Formula & Symmetry & System & Theory & Result \\
\hline
Au$_{4}$Pd$_{2}$Ca & I4/mmm, No. 139 & - & DFT (r2SCAN) & unit-cell parameter a 6.927 angstrom; unit-cell edge length c 5.405 angstrom \\
NbCo4Al & F-43m & Ta substituting for Nb, 1 in 4 & DFT (PBEsol) & unit-cell parameter a 6.555 angstrom; average distance from the dopant site to its 16 nearest neighbors 2.746 angstrom; relative change in volume per atom -0.040 % \\